| Formula | Symmetry | Functional | Incompressibility [GPa] | experiment |
|---|---|---|---|---|
| AgO14P4V2 | P-1, #2 | r²SCAN+U | 80 | - |
| BaLaAl4 | F-43m | r²SCAN | 56 | - |
| CoNi15 | P4/mmm, #123 | r²SCAN | 217 | - |
| N3NbSr2 | Cmc21, #36 | r²SCAN | 89 | - |
| RhZr5 | Cmmm, #65 | r²SCAN | 104 | - |
| B18Ba2Y | P4/mmm, #123 | r²SCAN | 161 | - |
| type-II clathrate Si | Fd-3m, #227 | r²SCAN | 83 | Si (phase not stated): bulk modulus 99.2 GPa (single crystal, 77.2 K, from single-crystal elastic constants) |
| AlGaP2 | I-42d, #122 | r²SCAN | 89 | - |
| MgZrPd2Sb2 | I-42d | r²SCAN | 108 | - |
| spinel S4Sc2Zn | - | r²SCAN | 82 | - |
| C7H9NO4S | P-1, #2 | r²SCAN+rVV10 | 20 | - |
| YMg3Al8 | P3m1 | r²SCAN | 73 | - |